- the Σ17 (410)[001] symmetric tilt grain boundary in rock-salt MgO: DFT-PBEsol (remark: not checked against measurements) grain boundary energy 1.635 J/m²
- the Σ49 (853)[-111] symmetric tilt grain boundary in fcc Al: DFT-PBEsol (remark: the same calculation in r2SCAN missed its lab check) grain boundary energy 0.572 J/m²